otherwise H-terminated Si(001)-(2×1), reaction SiH2Cl2(g) → SiH2Cl* + Cl* (dissociative adsorption; SiH2Cl goes to the Si atom and Cl to the Ga atom) at the two atoms of one dimer (bare Si and bare Ga), 2.36 nm² supercell / HSE06-D3(BJ)//r2SCAN+rVV10 (remark: r2SCAN+rVV10 missed its lab check on barriers) / activation barrier relative to the adsorbed state 0.46 eV / TS energy vs. separated reactants -0.13 eV / reverse activation energy 1.07 eV / overall activation energy, largest rise from any state to a later one 0.46 eV